Relaxed structures from a DFT study of Mg on Zn's site at the Zn core of the 30° Shockley partial in ZnS (F-43m)

They can include metastable forms and reference structures, such as a clean host or a free molecule. Learned potentials proposed many of the starting structures, and made any amorphous part.

The defect in the dipole's cell (MgS288Zn287), relaxed in r2SCAN:
576
Lattice="20.4859 -18.6917 0.9476 19.2474 18.6917 -1.1336 0 0 15.2456" pbc="T T T"
Zn 12.669 9.672 -0.457
Zn 25.903 9.77 -0.528
S 12.694 12.033 -0.457
S 25.898 12.076 -0.488
S 21.556 5.835 -0.363
Zn 17.108 6.578 -0.362
Zn 23.732 6.643 -0.423
S 17.102 8.921 -0.396
S 23.715 8.961 -0.442
Zn 19.302 9.709 -0.393
S 19.317 12.044 -0.375
Zn 14.913 12.794 -0.386
Zn 21.521 12.846 -0.403
Zn 21.612 3.509 -0.278
S 21.555 15.175 -0.338
Zn 17.186 15.934 -0.3
S 24.022 -0.401 -0.076
Zn 19.607 0.387 -0.089
Zn 26.139 0.465 -0.102
Zn 12.993 0.328 -0.021
S 21.986 -3.504 0.098
Zn 17.555 -2.726 0.092
Zn 24.171 -2.744 0.121
S 15.388 -3.517 0.167
Zn 28.752 -5.866 0.332
S 28.808 -3.485 0.302
S 13.265 -6.651 0.356
Zn 11.035 -2.729 0.388
Zn 8.857 -5.834 0.553
S 8.84 -3.54 0.639
S 35.447 -3.548 0.63
Zn 31.03 -2.792 0.569
Zn 4.52 -2.705 0.742
S 4.583 -0.373 0.85
S 31.186 -0.406 0.815
S 37.773 -0.415 0.759
Zn 35.607 0.38 0.805
Zn 2.424 0.411 0.915
Zn 9.138 0.308 0.963
S 35.746 2.709 0.984
Zn 4.836 3.515 1.095
Zn 31.47 3.6 1.113
S 9.327 2.675 1.222
S 31.447 5.894 1.182
Zn 29.257 0.621 1.317
S 29.255 2.866 1.345
Zn 7.123 6.588 1.255
S 11.563 5.758 1.417
Zn 27.021 6.695 1.356
S 27.013 8.995 1.368
Zn 24.814 12.872 1.428
Zn 11.574 3.369 1.465
S 24.852 5.866 1.481
Zn 13.766 6.541 1.496
Zn 20.431 6.609 1.54
S 13.778 8.902 1.456
S 20.414 8.939 1.511
Zn 15.985 9.679 1.506
Zn 22.607 9.741 1.469
S 16.011 12.026 1.52
S 22.612 12.064 1.495
Zn 18.222 12.815 1.535
S 16.12 2.707 1.609
S 22.735 2.72 1.637
Zn 18.301 3.486 1.634
Zn 24.881 3.555 1.561
S 18.243 5.822 1.551
S 18.266 15.154 1.599
Zn 20.48 15.961 1.577
S 20.731 -0.398 1.832
S 27.324 -0.391 1.82
Zn 16.312 0.374 1.82
Zn 22.891 0.397 1.813
S 14.168 -0.412 1.888
S 23.084 -15.944 2.027
S 18.681 -3.507 2.007
S 25.359 -3.488 2.038
Zn 20.858 -2.729 1.992
Zn 18.709 -15.174 2.06
S 18.764 -12.844 2.129
S 25.375 -12.829 2.119
Zn 20.973 -12.053 2.102
S 20.987 -9.717 2.121
Zn 23.194 -8.945 2.127
S 16.554 -6.618 2.148
S 23.186 -6.6 2.091
Zn 18.74 -5.834 2.091
Zn 25.392 -5.846 2.129
Zn 27.573 -2.765 2.118
Zn 14.259 -2.728 2.069
Zn 14.411 -12.041 2.212
S 14.391 -9.734 2.249
S 27.623 -9.739 2.196
Zn 16.584 -8.937 2.166
Zn 29.843 -9.002 2.293
S 29.861 -6.632 2.251
Zn 12.159 -5.867 2.269
S 12.124 -3.581 2.258
Zn 9.971 -8.929 2.392
S 9.954 -6.63 2.442
Zn 32.084 -5.898 2.398
S 32.136 -3.533 2.473
Zn 34.371 -2.777 2.545
S 5.581 -3.504 2.635
Zn 7.796 -2.692 2.565
S 7.835 -0.386 2.748
S 34.487 -0.427 2.701
Zn 32.358 0.424 2.741
Zn 38.882 0.392 2.673
S 1.318 -0.391 2.813
Zn 5.706 0.408 2.76
Zn 34.698 3.522 2.899
S 5.931 2.747 3.002
S 32.483 2.733 3.003
Zn 8.203 3.434 3.113
Zn 30.35 6.68 3.103
S 8.221 5.806 3.169
S 28.143 5.924 3.248
Zn 28.119 3.639 3.263
Zn 10.449 6.535 3.308
S 10.46 8.908 3.262
Zn 25.903 9.77 3.284
S 25.897 12.076 3.323
S 12.766 2.666 3.413
S 14.911 5.802 3.414
S 21.555 5.835 3.449
Zn 17.108 6.578 3.449
Zn 23.731 6.644 3.389
S 17.102 8.92 3.415
S 23.714 8.961 3.37
Zn 12.672 9.668 3.357
Zn 19.302 9.709 3.418
S 12.699 12.028 3.36
S 19.318 12.044 3.437
Zn 14.917 12.792 3.427
Zn 21.522 12.846 3.408
S 26.008 2.745 3.465
Zn 14.952 3.452 3.493
Zn 21.61 3.509 3.534
S 21.555 15.176 3.473
Zn 17.19 15.934 3.513
S 19.441 2.716 3.554
S 10.932 -0.54 3.697
S 17.445 -0.399 3.741
S 24.024 -0.403 3.734
Zn 19.605 0.389 3.723
Zn 26.152 0.439 3.699
Zn 12.992 0.327 3.79
Zn 21.999 -15.167 3.936
S 22.006 -3.501 3.904
Zn 17.554 -2.726 3.905
Zn 24.198 -2.742 3.925
S 19.781 -15.964 3.959
S 22.063 -12.828 4.004
Zn 17.683 -12.052 4.041
Zn 24.282 -12.057 4.024
S 24.304 -9.709 4.037
Zn 19.882 -8.941 4.027
S 19.863 -6.609 3.998
S 26.527 -6.595 4.048
Zn 22.058 -5.839 3.991
S 15.388 -3.517 3.979
S 15.479 -12.851 4.107
S 17.683 -9.727 4.067
Zn 26.521 -8.959 4.092
Zn 15.439 -5.832 4.056
Zn 28.741 -5.841 4.129
S 28.758 -3.453 4.052
Zn 13.288 -8.953 4.164
S 13.264 -6.652 4.167
Zn 11.034 -2.73 4.2
S 11.08 -9.712 4.283
Zn 8.857 -5.834 4.365
S 35.453 -3.551 4.446
S 8.839 -3.54 4.45
Zn 30.998 -2.783 4.362
Zn 4.52 -2.705 4.553
S 31.181 -0.404 4.624
S 37.774 -0.415 4.571
Zn 35.609 0.381 4.618
S 4.584 -0.373 4.661
Zn 2.424 0.412 4.726
Zn 9.138 0.308 4.774
S 35.747 2.71 4.795
Zn 4.836 3.517 4.906
Zn 31.47 3.602 4.925
S 9.327 2.675 5.033
S 31.447 5.895 4.993
Zn 29.254 0.626 5.127
Zn 7.124 6.589 5.067
S 29.255 2.87 5.157
S 11.564 5.755 5.23
Zn 27.021 6.692 5.165
S 27.013 8.992 5.178
Zn 24.814 12.873 5.24
Zn 11.575 3.367 5.277
S 24.854 5.859 5.289
Zn 13.768 6.539 5.309
S 13.781 8.899 5.269
S 20.414 8.94 5.323
Zn 15.987 9.677 5.319
Zn 22.606 9.742 5.281
S 16.014 12.025 5.332
S 22.612 12.065 5.306
Zn 18.224 12.814 5.347
S 16.119 2.707 5.42
S 22.736 2.719 5.447
Zn 18.3 3.487 5.446
Zn 24.885 3.545 5.364
S 18.242 5.822 5.362
Zn 20.43 6.61 5.352
S 18.27 15.153 5.411
Zn 20.483 15.961 5.389
S 20.732 -0.398 5.641
S 27.324 -0.386 5.635
Zn 16.311 0.375 5.631
Zn 22.893 0.395 5.622
S 14.167 -0.412 5.699
S 23.084 -15.943 5.838
S 18.687 -3.505 5.816
Zn 20.867 -2.73 5.796
Zn 18.71 -15.174 5.871
S 18.764 -12.843 5.94
S 25.376 -12.828 5.93
Zn 20.973 -12.053 5.913
S 20.988 -9.716 5.932
Zn 23.194 -8.944 5.939
S 23.187 -6.6 5.903
Zn 18.743 -5.833 5.901
Zn 25.392 -5.846 5.942
S 25.357 -3.489 5.851
Zn 27.565 -2.755 5.906
Zn 14.257 -2.728 5.88
Zn 14.412 -12.04 6.023
S 27.624 -9.737 6.007
Zn 16.585 -8.936 5.977
S 16.556 -6.617 5.959
S 29.855 -6.618 6.05
S 14.392 -9.733 6.06
Zn 29.841 -8.992 6.099
Zn 12.158 -5.867 6.08
S 12.123 -3.582 6.069
Zn 9.971 -8.93 6.203
Zn 32.08 -5.893 6.205
S 9.954 -6.631 6.253
S 32.12 -3.527 6.268
S 5.581 -3.504 6.446
Zn 34.36 -2.777 6.351
Zn 7.796 -2.692 6.376
S 34.484 -0.427 6.511
Zn 38.883 0.393 6.485
S 1.319 -0.391 6.624
S 7.835 -0.386 6.56
Zn 5.707 0.408 6.572
Zn 32.355 0.424 6.553
Zn 34.698 3.522 6.711
S 5.931 2.748 6.813
S 32.482 2.733 6.814
Zn 8.203 3.434 6.924
Zn 30.35 6.681 6.914
S 8.221 5.807 6.98
Zn 28.117 3.641 7.075
S 28.143 5.926 7.059
Zn 10.449 6.537 7.117
S 10.46 8.91 7.068
Zn 25.903 9.77 7.094
S 25.897 12.076 7.134
S 12.766 2.667 7.225
S 14.912 5.801 7.227
Zn 23.732 6.643 7.196
S 17.103 8.92 7.228
S 23.714 8.96 7.18
Zn 12.671 9.67 7.166
Zn 19.303 9.709 7.231
S 12.698 12.031 7.166
S 19.318 12.044 7.249
Zn 14.916 12.793 7.237
Zn 21.522 12.846 7.22
S 26.007 2.748 7.275
Zn 14.953 3.452 7.305
Zn 21.61 3.509 7.343
S 21.555 5.835 7.259
Zn 17.109 6.578 7.262
S 21.556 15.176 7.285
Zn 17.189 15.934 7.322
S 19.441 2.716 7.364
S 10.933 -0.539 7.509
S 24.022 -0.402 7.544
Zn 19.605 0.388 7.531
Zn 26.149 0.442 7.509
S 17.445 -0.399 7.551
Zn 12.993 0.327 7.602
Zn 22 -15.167 7.747
S 22.005 -3.501 7.713
Zn 17.554 -2.726 7.712
Zn 24.196 -2.741 7.736
S 19.781 -15.964 7.77
S 22.063 -12.828 7.815
Zn 24.282 -12.057 7.835
S 24.304 -9.709 7.849
Zn 19.882 -8.941 7.839
S 19.862 -6.61 7.809
Zn 22.058 -5.839 7.802
S 15.387 -3.517 7.789
S 28.756 -3.449 7.837
S 15.479 -12.851 7.918
Zn 17.683 -12.052 7.852
S 17.683 -9.727 7.878
Zn 26.521 -8.957 7.904
S 26.527 -6.594 7.86
Zn 15.438 -5.832 7.867
Zn 28.741 -5.837 7.935
Zn 13.288 -8.953 7.975
S 13.264 -6.652 7.978
Zn 11.034 -2.73 8.011
S 11.08 -9.711 8.094
Zn 8.857 -5.834 8.176
S 35.453 -3.55 8.25
Zn 30.995 -2.783 8.168
S 8.84 -3.54 8.261
Zn 4.52 -2.705 8.366
S 31.178 -0.403 8.435
S 37.773 -0.415 8.382
Zn 35.607 0.38 8.427
S 4.584 -0.373 8.473
Zn 2.425 0.411 8.538
Zn 9.138 0.308 8.586
S 35.747 2.709 8.606
Zn 4.836 3.516 8.718
Zn 31.47 3.603 8.736
S 9.327 2.675 8.845
S 31.447 5.895 8.805
Zn 29.251 0.627 8.937
Zn 7.123 6.589 8.878
S 29.254 2.872 8.968
S 11.563 5.758 9.041
Zn 27.021 6.696 8.975
S 27.013 8.996 8.989
Zn 11.575 3.37 9.089
S 24.853 5.865 9.099
Zn 13.767 6.541 9.12
S 13.779 8.902 9.08
S 20.415 8.939 9.135
Zn 15.986 9.678 9.13
Zn 22.608 9.741 9.092
S 16.011 12.026 9.144
S 22.613 12.064 9.118
Zn 24.814 12.872 9.051
S 16.12 2.707 9.232
Zn 24.88 3.554 9.17
S 18.243 5.822 9.174
Zn 20.432 6.609 9.163
Zn 18.221 12.815 9.158
S 18.267 15.154 9.222
Zn 20.481 15.961 9.2
S 22.735 2.721 9.256
Zn 18.301 3.486 9.258
S 27.32 -0.384 9.443
Zn 16.313 0.374 9.443
Zn 22.889 0.397 9.431
S 14.168 -0.412 9.511
S 20.729 -0.398 9.45
S 23.084 -15.943 9.649
S 18.68 -3.507 9.624
Zn 20.857 -2.73 9.601
Zn 18.71 -15.174 9.682
S 25.375 -12.829 9.741
Zn 20.973 -12.053 9.725
S 20.987 -9.717 9.744
S 23.186 -6.6 9.715
Zn 18.74 -5.834 9.711
S 25.355 -3.488 9.661
Zn 27.566 -2.756 9.698
Zn 14.259 -2.728 9.691
S 18.764 -12.843 9.751
Zn 14.412 -12.04 9.834
S 27.624 -9.738 9.818
Zn 16.585 -8.936 9.788
Zn 23.194 -8.944 9.751
S 16.554 -6.618 9.77
Zn 25.391 -5.844 9.755
S 14.392 -9.733 9.872
Zn 29.842 -8.996 9.907
S 29.858 -6.624 9.852
Zn 12.159 -5.866 9.891
S 12.124 -3.581 9.88
Zn 9.971 -8.928 10.014
Zn 32.08 -5.891 10.013
S 9.954 -6.63 10.064
S 32.131 -3.526 10.067
Zn 34.367 -2.776 10.157
Zn 7.796 -2.692 10.188
S 5.582 -3.504 10.258
S 34.484 -0.426 10.322
Zn 38.881 0.392 10.296
S 1.318 -0.391 10.435
S 7.835 -0.386 10.372
Zn 5.707 0.408 10.383
Zn 32.354 0.425 10.364
Zn 34.699 3.522 10.521
S 5.931 2.748 10.624
S 32.483 2.734 10.625
Zn 8.203 3.435 10.736
Zn 30.351 6.684 10.725
S 8.221 5.807 10.792
Zn 28.117 3.65 10.883
S 28.143 5.933 10.87
Zn 10.448 6.539 10.929
S 10.457 8.913 10.88
Zn 25.903 9.77 10.906
S 25.898 12.077 10.946
S 12.766 2.667 11.036
S 14.912 5.802 11.037
Zn 23.733 6.643 11.01
S 17.102 8.92 11.039
S 23.715 8.96 10.992
Zn 12.669 9.673 10.978
Zn 19.303 9.709 11.042
S 12.694 12.034 10.978
Zn 14.913 12.794 11.048
Zn 21.521 12.846 11.031
S 26.003 2.764 11.082
Zn 14.953 3.452 11.117
S 21.556 5.835 11.071
Zn 17.109 6.578 11.073
S 19.317 12.044 11.06
S 21.555 15.175 11.096
Zn 17.186 15.934 11.134
S 19.442 2.715 11.176
Zn 21.612 3.509 11.155
S 10.933 -0.539 11.32
Zn 19.606 0.387 11.344
Zn 26.135 0.464 11.303
S 17.446 -0.4 11.363
S 24.017 -0.401 11.352
Zn 12.993 0.328 11.413
S 21.985 -3.504 11.518
Zn 17.555 -2.726 11.525
Zn 24.171 -2.743 11.537
S 19.781 -15.964 11.581
Zn 22 -15.168 11.559
S 22.063 -12.83 11.627
Zn 24.282 -12.059 11.646
Zn 19.88 -8.943 11.65
S 19.857 -6.612 11.62
Zn 22.052 -5.842 11.612
S 15.388 -3.516 11.601
S 28.785 -3.466 11.604
S 15.479 -12.851 11.729
Zn 17.683 -12.053 11.663
S 17.681 -9.728 11.689
S 24.303 -9.711 11.66
Zn 26.52 -8.958 11.715
S 26.526 -6.595 11.672
Zn 15.439 -5.831 11.678
Zn 28.746 -5.847 11.736
Zn 13.289 -8.952 11.786
S 13.265 -6.651 11.79
Zn 11.035 -2.729 11.823
S 11.081 -9.708 11.906
Zn 8.857 -5.834 11.988
Zn 31.007 -2.787 11.966
S 8.84 -3.539 12.073
S 35.448 -3.549 12.063
Zn 4.519 -2.705 12.177
S 31.175 -0.401 12.246
S 37.773 -0.415 12.193
Zn 35.607 0.38 12.238
S 4.583 -0.373 12.284
Zn 2.424 0.411 12.349
Zn 9.138 0.308 12.397
S 35.746 2.709 12.418
Zn 4.836 3.516 12.529
Zn 31.477 3.611 12.547
S 31.45 5.903 12.616
Zn 29.262 0.657 12.74
S 9.327 2.675 12.656
Zn 7.123 6.59 12.689
S 29.259 2.897 12.778
Zn 27.022 6.695 12.789
S 27.013 8.995 12.802
Zn 11.575 3.37 12.9
S 11.563 5.759 12.852
S 24.854 5.864 12.913
Zn 13.766 6.542 12.931
S 13.778 8.903 12.891
S 20.415 8.939 12.946
Zn 15.985 9.679 12.941
Zn 22.608 9.741 12.904
S 22.612 12.064 12.929
Zn 24.814 12.872 12.863
S 16.121 2.707 13.043
Zn 24.882 3.552 12.988
S 18.243 5.822 12.985
Zn 20.432 6.609 12.975
S 16.01 12.027 12.954
Zn 18.221 12.815 12.969
S 18.266 15.154 13.033
Zn 20.48 15.961 13.012
S 22.736 2.719 13.07
Zn 18.302 3.486 13.069
S 27.308 -0.312 13.242
Zn 22.892 0.396 13.245
S 14.169 -0.412 13.322
S 20.732 -0.399 13.264
Zn 16.313 0.374 13.254
S 18.682 -3.507 13.439
Zn 20.861 -2.731 13.419
S 23.084 -15.944 13.461
Zn 18.709 -15.176 13.494
Zn 20.971 -12.057 13.536
S 23.171 -6.614 13.526
Zn 18.74 -5.834 13.524
S 25.28 -3.511 13.468
Zn 14.259 -2.728 13.503
S 18.762 -12.845 13.563
S 25.375 -12.829 13.553
Zn 14.415 -12.037 13.646
S 20.982 -9.722 13.555
S 27.623 -9.738 13.63
Zn 23.188 -8.955 13.562
Zn 16.586 -8.936 13.6
S 16.554 -6.618 13.582
Zn 25.371 -5.859 13.563
Mg 27.571 -2.744 13.555
S 14.393 -9.731 13.683
Zn 29.84 -8.991 13.72
S 29.852 -6.616 13.67
Zn 12.159 -5.866 13.703
S 12.124 -3.581 13.692
Zn 9.972 -8.928 13.826
Zn 32.077 -5.888 13.827
S 9.954 -6.63 13.876
S 32.119 -3.523 13.886
Zn 34.361 -2.776 13.971
Zn 7.796 -2.692 13.999
S 5.581 -3.504 14.069
S 34.484 -0.427 14.133
Zn 38.881 0.392 14.107
S 1.318 -0.392 14.247
S 7.835 -0.387 14.183
Zn 5.707 0.408 14.195
Zn 32.355 0.423 14.174
Zn 34.698 3.521 14.333
S 5.931 2.747 14.436
S 32.482 2.733 14.436
Zn 8.203 3.435 14.547
Zn 30.351 6.683 14.538
S 8.221 5.807 14.603
Zn 28.119 3.647 14.701
S 28.143 5.931 14.684
Zn 10.448 6.539 14.74
S 10.457 8.913 14.692
S 12.766 2.667 14.847
S 14.911 5.802 14.848
S 26.003 2.765 14.905
Zn 14.953 3.452 14.927
S 19.442 2.715 14.988
S 10.933 -0.539 15.132
S 17.446 -0.4 15.175
S 19.78 -15.965 15.393
Zn 21.999 -15.168 15.37
S 22.062 -12.83 15.439
S 19.857 -6.612 15.433
Zn 22.052 -5.843 15.426
S 15.479 -12.851 15.541
Zn 17.683 -12.053 15.475
Zn 24.281 -12.059 15.458
S 17.681 -9.728 15.501
S 24.303 -9.711 15.472
Zn 26.52 -8.959 15.527
Zn 19.88 -8.944 15.462
S 26.528 -6.595 15.48
Zn 15.439 -5.831 15.49
Zn 13.289 -8.952 15.598
S 11.081 -9.709 15.718
